First-principles data

With HSE06//r2SCAN+rVV10, we obtain for the previously adsorbate-free (110) face of InP loaded with 6.1 HCl per square nanometer (cell area 1.47 nm²) (remark: a rebuilt layer, which a real surface needn't reach; r2SCAN+rVV10 missed its lab check on level shifts) an E_VBM − E_vac for the upper half of the slab of -7.64 eV and a CBM of the slab's upper half vs. vacuum of -5.37 eV.
With r2SCAN meta-GGA, we obtain for an O atom (bonded to 2 Ga and 1 Zn; 3.46 Å from the defect) at an O vacancy holding one H (charge -1; as H on metal; the missing O was bonded to 1 Ga and 3 Zn; nearest metals Zn at 1.9 Å, Zn at 2.0 Å, Ga at 2.1 Å, Zn at 2.7 Å and Ga at 2.8 Å) in a-InGaZnO (In:Ga:Zn = 1:3:6) (remark: not checked against measurements; a learned potential made the glass; metals trap two of the electrons, and in HSE06 such forms are almost never as stable as charge +1; without the cell's charged background, about 0.2 eV higher per unit of positive charge; with the core hole its sign may differ) an O 1s binding energy shift in the initial-state approximation, relative to the O mean in the pristine film of -0.18 eV and an initial-state oxygen 1s core-electron binding energy minus that of the same atom without the defect of -0.17 eV.
With RPBE//rev-vdW-DF2, we obtain for the surface step HfI4* + SiI3* → HfI3* + SiI4* at the Si-terminated (210) surface of HfSi (axes b < c < a) (remark: this method puts whole depositions too far uphill; an adsorbate has partly split; a pose with a barely broken bond is lower) a reaction energy E_rxn, non-interacting separate adsorbates of 0.73 eV.
Calculations on Al(CH3)3* → Al(CH3)2* + CH3* on the (110) face of RhAl, Al/Rh-terminated, with 7.9 CH3 nm⁻² preadsorbed (A = 1.01 nm²) with rev-vdW-DF2 (remark: this method missed its lab check on clean surfaces' barriers; an adsorbed state may be short-lived; the barrier may be too high, as the path starts above the reactants' lowest state) yield an E_TS − E_IS, with the adsorbed reactant as initial state of 1.55 eV.
Calculations on a Ni atom (in H3N2Ni; bonded to 2 N, and to 2 O of the surface) of the adsorbed product of the step O-Ni(acac)* + N2H4 → O-Ni(NHNH2)* + Hacac (earlier: Ni(acac)2 binds at O-H and loses acac as Hacac) on α-cristobalite SiO2(101) with 4.9 single silanols per nm² (coverage 0.61 per nm²) with r2SCAN ΔSCF on r2SCAN+rVV10 geometries (remark: not checked against measurements; the product may have lower forms; less sure, as electrons probably drifted into a level that the hole pulls down; less sure for a transition metal in a compound) yield a core-level Ni 2p3/2 binding-energy shift (relative to Ni bonded to 4 O in gaseous Ni(acac)2) of 0.37 eV and a final-state (screening) part of the Ni 2p3/2 shift (relative to Ni bonded to 4 O in gaseous Ni(acac)2) of 0.27 eV.
With HSE06 on r2SCAN geometries, we obtain for an O atom (bonded to 2 In and 1 Zn; 3.66 Å from the defect) at an O vacancy with one H 3.6 Å away (charge -1; as H on metal; the missing O was bonded to 2 In and 1 Ga; the metals nearest to the vacant site are Zn at 1.5 Å, In at 1.9 Å, Zn at 2.1 Å, Zn at 2.6 Å and Ga at 3.0 Å) in InGaZnO4 (amorphous, quench rate = 270 K/ps) (remark: such values missed their lab check; a learned potential made the glass; metals trap two of the electrons, and in HSE06 such forms are almost never as stable as charge +1; includes a lasting rearrangement of the glass) a ¹⁷O quadrupolar coupling constant C_Q of 5.14 MHz.
With r2SCAN-D4//ωB97X-D3(BJ), we obtain for the gas-phase ion-pair formation e⁻ + ScCl2(NHtBu) → ScCl2⁻ + NHtBu⁺ (rearranged) + e⁻ (remark: not checked against measurements) a thermodynamic threshold (T = 0 K) of 7.72 eV.
Calculations on an O atom (bonded to 2 In, 1 Ga and 1 Zn; 3.88 Å from the defect) at interstitial H (charge -1; as H on metal; nearest metals Zn at 1.7 Å, Zn at 1.8 Å, Ga at 3.1 Å, Zn at 3.1 Å and Ga at 3.2 Å) in amorphous In-Ga-Zn oxide (In:Ga:Zn = 3:2:1) with r2SCAN meta-GGA (remark: not checked against measurements; a learned potential made the glass; usually not the lowest form at this charge; without the cell's charged background, about 0.2 eV higher per unit of positive charge; with the core hole its sign may differ) yield an O 1s binding energy shift in the initial-state approximation, relative to the O mean in the pristine film of 0.60 eV and an initial-state oxygen 1s core-electron binding energy minus that of the same atom without the defect of 0.06 eV.